Simulation summary

compound & symmetry & case & method & calculated minimum vertical band gap [eV] \\
\hline
orthorhombic PdCsCl$_3$ & #72 & - & HSE12+SOC & 3.730 \\
monoclinic Sn$_4$TiS$_5$Se$_5$ & #8 & 2D sheet, 1 layer & HSE03 & 1.239 \\